Computed values

crystal; symmetry; system; functional; remark; energy of substitution [eV]
Sr4Hf3ZrO12; P-1; As_O center (site 6 of 6), sublattice concentration 1/24; HSE06 hybrid DFT; doubtful: two programs disagree under PBEsol; 8.3